Simulation summary

crystal; space group; system; method; remark; E_f [eV]
ScIn2AlO6; R3, No. 146; neutral In antisite on the Al site (In_Al), 40-atom supercell, elemental reference states; r2SCAN meta-GGA; doubtful: it includes the strain energy of another functional's geometry; 4.28
Si3CGe2; Cm; neutral C vacancy, 30-atom cell, from the pure elements; DFT (PBE); -; 0.66
NaAgO; I4/mmm; neutral Li interstitial, 36-atom cell, from the pure elements; DFT (PBEsol); -; -1.08
ordered Sn0.25Ge0.75; P3m1, No. 156; neutral Ge antisite on the Sn site (Ge_Sn) (site 2 of 2), Sn-rich case, periodic cell with 32 atoms; PET-OMat-S (machine-learned potential); -; -0.14
InBAl2Sb4; Pmm2, No. 25; neutral vacant Sb site (Vac_Sb) (next to 2 Al and 2 B), 32-atom supercell, elemental reference states; DFT (PBEsol); -; 2.68
VNbCN; P3m1, No. 156; neutral vacant Nb site (Va_Nb), biaxially strained by -1.5% in the (0001) plane, supercell of 36 atoms, pure-element chemical potentials; WC; doubtful: it includes the strain energy of another functional's geometry; 3.24
Ga2SeS; P-6m2; neutral Se-on-S antisite, 72-atom cell, from the pure elements; PET-OMat-S+D3(BJ) (machine-learned potential); -; 0.29
Ti2Mo2C3; R3m, No. 160; neutral vacant Ti site (Vac_Ti) (site 2 of 2), 28-atom supercell, elemental reference states; LAK; doubtful: it includes the strain energy of another functional's geometry; 3.28